First-principles data

We ran PBE0-D3(BJ)//ωB97X-D3(BJ) on the gas-phase EI fragmentation Al(O)H + e⁻ → [AlH]⁺ + O + 2e⁻ (remark: not checked against measurements) and found that its 0 K thermochemical threshold energy is 13.15 eV.
When cleavage along a (111) plane doped with Ge at Rh sites in Rh in #225 (4.0 Ge per nm² or 1 per 4 primitive cells of the plane, neutral cell, cut between atomic planes 2.19 Å apart) is calculated with PBEsol on rescaled r²SCAN geometries (remark: the same calculation in r2SCAN missed its lab check), the segregation energy per Ge atom from the bulk to the relaxed fracture surface (negative for an embrittler) is -0.87 eV and the relative change in relaxed W_sep vs. the pure crystal is -11.4 %.
We ran HSE06 ΔSCF on r²SCAN+rVV10 geometries on a Si atom (bonded to 3 Cl and Si, and to 2 O of the surface) of intact adsorbed Si2Cl6 on monoclinic HfO₂(1̄11) hydroxylated to 2.3 bridged and 2.3 terminal OH groups/nm² (coverage 0.76 per nm²) (remark: not checked against measurements; partly dissociated, with a bond stretched by over 18%; at best metastable, as a reacted form is lower) and found that its Si 2p3/2 core-level shift with respect to Si bound to 3 Cl and another Si in gaseous Si₂Cl₆ is -1.86 eV.
We ran transition-state theory on optB88-vdW//r²SCAN+rVV10 on the reaction Ge-H* + SnCl4 → Ge-Cl* + SnHCl3 on Ge(100)-2×1:H, with a single H on every dimer atom (1.28 nm² cell, gas at 10 Pa) (remark: r2SCAN+rVV10 missed its lab check on sticking probabilities) and found that its log₁₀ of the net reaction rate per surface site (s⁻¹) at 150 °C, side reactions ignored is -2.5, its log₁₀ of the net reaction rate per surface site (s⁻¹) at 250 °C, side reactions ignored is -2.0, its log₁₀ of the net reaction rate per surface site (s⁻¹) at 350 °C, side reactions ignored is -1.6 and its log₁₀ of the net reaction rate per surface site (s⁻¹) at 450 °C, side reactions ignored is -1.3.
We ran ωB97M-V/C-PCM//B3LYP-D4 with no outer waters and a literature proton hydration energy on the aqueous-phase conversion of [Pt(OH)₅(H₂O)]⁻ to [Pt(OH)₆]²⁻ with release of H⁺ (remark: the same calculation in ωB97M-V/SMD missed its lab check) and found that its pKa (25 °C) is 10.5.
We ran r²SCAN on HSE06 geometries on the vacancy–hydrogen complex (V_{N}–Hᵢ) in h-BN in #194 (at the measured lattice, charge -1, spin 1/2, about Cs symmetry, nucleus: B with 3 N at 1.44 to 1.47 Å, 2.67 Å from the atom with the most spin, mean of 2 alike) (remark: in a test radical the isotropic part was over 25% off the all-electron value) and found that its a_iso(¹¹B) is 2.41 MHz and its ¹¹B anisotropic hyperfine constant b (A∥ = a + 2b) is 0.83 MHz.
When gaseous Mo(CO)3(PH3)⁺ (doublet, cation of: tricarbonyl(phosphine)molybdenum) is calculated with ωB97X-D3(BJ), the max. bond angle C-Mo-P is 177 deg.
When a Zn atom (bonded to 4 O; to 5 O without the defect; 1.84 Å from the defect) at an O vacancy (charge 0; the missing O was bonded to 2 In and 2 Zn; nearest metals In at 1.4 Å, Zn at 1.8 Å, In at 2.4 Å, Zn at 2.8 Å and In at 3.8 Å) in amorphous InGaZnO₄ (a-InGaZnO₄) is calculated with r²SCAN (remark: not checked against measurements; a learned potential made the glass; with the core hole its sign may differ), the Zn 1s binding energy shift without final-state effects, relative to the Zn average in the defect-free film is 0.36 eV and the ΔEB(Zn 1s, initial state) with respect to the same site in the defect-free cell is 0.43 eV.
When PFO* → PO* + F* on Mo(110) is calculated with harmonic transition-state theory on optB88-vdW//rev-vdW-DF2 (remark: the same calculation in rev-vdW-DF2 missed its lab check on barriers), the log10(kf/s⁻¹) at 200 °C is 7.4, the log10(kf/s⁻¹) at 300 °C is 8.4, the log10(kf/s⁻¹) at 400 °C is 9.1 and the log10 kb (s⁻¹ per site, unit coverages) at 300 °C is 0.9.
When a single In impurity atom in a bond-switched amorphous SiO₂ network at ordinary density (charge +3, mean over cells' lowest sites) is calculated with r²SCAN (remark: this method missed its lab check; the glass is a bond-switching model), the shortest interatomic distance from In is 2.13 Å.
We ran r²SCAN-D4//ωB97X-D3(BJ) on gaseous HfCl3(SMe) (name: trichloro(methanethiolato)hafnium) (remark: not checked against measurements) and found that its vertical ionization energy is 9.56 eV, its adiabatic ionisation energy is 9.11 eV, its vertical electron affinity (VEA) is 0.55 eV, its adiabatic electron affinity (AEA) is 1.01 eV and its anion vertical electron detachment energy (VEDE) is 1.91 eV.
We ran r²SCAN on the intrinsic stacking fault on (111) in a random zinc-blende Ga0.25Al0.75As alloy (without segregation) and found that its excess volume of the fault per unit area is 0.027 Å.
We ran r²SCAN+rVV10//rev-vdW-DF2 on CH₃C(C)OH* → CH₃C(C)O* + H* on Ir(111) (remark: the same calculation in rev-vdW-DF2 missed its lab check) and found that its transition-state energy relative to the adsorbed reactant is 0.49 eV.
When the gas-phase reaction MoF6 + Si(NH2)(OSiH3)3 → Mo(NH2)F5 + SiF(OSiH3)3 (second reactant: a molecular model of an amino group on oxide; surface modeled: silicon oxynitride) is calculated with ωB97X-D3(BJ), the Mo–N internuclear separation for the new bond in the first-listed product is 1.91 Å, the Mayer's bond order for the new molybdenum-nitrogen bond in the first-listed product is 1.37, the Hirshfeld charge q(Mo) in the first product is 1.07 e, the length of the newly formed Si–F bond in the second product is 1.58 Å, the Mayer bond index for the Si-F bond formed in the second product is 1.22 and the q_Hirshfeld(Si) at the reaction site in the second product is 0.63 e.
When dissociative electron capture by gaseous FeF(CO) to form the FeF⁻ anion and neutral CO is calculated with ωB97M-V//ωB97X-D3(BJ) (remark: not checked against measurements), the 0 K thermochemical threshold energy is -0.32 eV.
When a free-standing (0001) nanofilm (thickness 0.21 nm) of Ru in #194 (1 atomic layer, 300 K, current along [11-20]) is calculated with r²SCAN (remark: not checked against measurements; magnetic here, unlike the bulk, perhaps spuriously), the width-normalized ballistic conductance is 8.18 G₀/nm, the ballistic conductance per unit area is 2.97 ×10¹⁵ S/m², the ballistic conductance per unit area relative to bulk is 2.04, the relative conductivity σ/σ_bulk (constant-τ approximation, same τ for both) is 2.66 and the G↑/(G↑ + G↓) in the ballistic limit (↑ = majority spin) is 36 %.